DFT results

According to PET-MAD-S 1.6 (machine-learned potential), monoclinic WTa5Nb (Cm) has a G_H of 39.31 GPa, a VRH Young's modulus of 107.9 GPa, a highest Gamma-point phonon wavenumber of the calculated cell of 161.7 cm-1, an energy of mixing ΔE_mix (reference states: WNb6 and WTa6, both in space group C2/m) of -3.768 meV atom⁻¹, a Poisson's ratio (Hill) of 0.373 and a longitudinal sound velocity v_l (polycrystalline) of 3.504 km s⁻¹.
At the PBEsol+D3(BJ) level, orthorhombic Ba2InGaO5 (Ima2) shows a calculated energy gap of 1.59 eV.